Calculated properties

BaNbSb2 (space group R-3m) / OFR2 / density of states within about 0.2 eV of the Fermi level: 0.796 states/eV per atom / mean Fermi velocity: 2.705 10⁵ m/s